First-principles data

CoTa4Nb5 in P4/mmm, no. 123 by DFT-r2SCAN (remark: doubtful: it includes the strain energy of another functional's geometry) -> enthalpy of formation 0.0 eV atom⁻¹
MgPb2SeTe2 in Immm by SevenNet-0 (machine-learned potential) -> enthalpy of formation -0.6 eV atom⁻¹
Ga2MgO4 in Cmce, no. 64 by DFT-PBEsol -> enthalpy of formation -2.2 eV atom⁻¹
InGa4As3Sb2 in Imm2 by DFT-PBEsol -> enthalpy of formation -0.2 eV atom⁻¹
P8Se11O in P1, no. 1 by DFT-r2SCAN (remark: doubtful: it includes the strain energy of another functional's geometry) -> enthalpy of formation -0.2 eV atom⁻¹
rutile VO2 in P4_2/mnm, no. 136 by RPA@r2SCAN -> enthalpy of formation -2.4 eV atom⁻¹; vs lab value: formation enthalpy = -713 kJ/mol (tetragonal)
Ga2Ni2LaMg in P-3m1, no. 164 by DFT-PBEsol -> enthalpy of formation -0.5 eV atom⁻¹
Mg4RhPdGe2 in P-6m2 by PET-OMat-S (machine-learned potential) -> enthalpy of formation -0.5 eV atom⁻¹
HgCdMg2Se4 in I-42m, no. 121 by DFT (LDA) -> enthalpy of formation -0.8 eV atom⁻¹
Ir2EuSb2 in I4/mmm, no. 139 by DFT-HSE06 (remark: doubtful: it includes the strain energy of another functional's geometry) -> enthalpy of formation -0.6 eV atom⁻¹
NiV8 in I4/mmm, no. 139 by OFR2 (remark: doubtful: it includes the strain energy of another functional's geometry) -> enthalpy of formation -0.1 eV atom⁻¹
MgAg2SnS4 in P-42m by rSCAN (remark: doubtful: it includes the strain energy of another functional's geometry) -> enthalpy of formation -0.7 eV atom⁻¹
In2Al3CuSe8 in P-4, no. 81 by DFT-r2SCAN -> enthalpy of formation -0.8 eV atom⁻¹
MgSrO2 in Cmcm, no. 63 by DFT-r2SCAN -> enthalpy of formation -2.9 eV atom⁻¹
Fe2TaB in Cmcm, no. 63 by DFT-r2SCAN -> enthalpy of formation -0.4 eV atom⁻¹
Al3CuPtRh in Pmm2, no. 25 by DFT-r2SCAN -> enthalpy of formation -0.3 eV atom⁻¹